r2SCAN+D4 predicts that a neutral Ga vacancy (site 1 of 2) in Ga4Al3Sb7 (R3) (28-atom cell) has a calculated largest energy gap near the Fermi level of 0.870 eV and a calculated gap between the highest occupied and lowest unoccupied levels of 0.000 eV.
HSE06+D3 predicts that an ultrathin sheet of SnPt3S2Se6 (No. 6) (number of layers: 1) has a calculated energy gap of 1.69 eV.
r2SCAN+SOC gives the (110) surface of antifluorite Rb2O (Fm-3m) (19.0 Å film) a specific surface energy of 0.31 J/m².
r2SCAN+rVV10 gives the CoPd2(001) surface (No. 139) (5.5 Å thick layer) a workfunction of 4.73 eV.
DFT-PBEsol predicts that ordered CaAlSi0.5Ge0.5O4F (No. 5) has a mean electronic dielectric constant ε_∞ of 3.070 and a long-wavelength refractive index n_∞ averaged over polarisation directions of 1.752.
DFT (r2SCAN) predicts that the Sc3NiC4(100) surface (No. 71) (3.4 Å thick layer) has a mean density of states in a window of roughly ±0.2 eV centred on E_F of 0.479 states/eV per atom.
PET-OMAD-S (machine-learned potential) gives NaCuBrI (No. 156) an enthalpy of formation of -0.86 eV per atom.
DFT (r2SCAN) predicts that Li substituting for Zn (next to 4 Ca and 4 La) in CaLa2Zn3 (P4/mmm) (1 in 12) has a unit-cell parameter a of 3.740 Å, a lattice constant c of 11.21 Å, an average distance from the dopant site to its 8 nearest neighbors of 3.327 Å and a volume change per atom of 0.695 %.